Simulation summary

[HSE12s] Sn4Se3S3 [P2/m] (remark: doubtful: it includes the strain energy of another functional's geometry): energy of mixing from Sn2Se3 and Sn2S3 in the R-3m structure = 8.015 meV/atom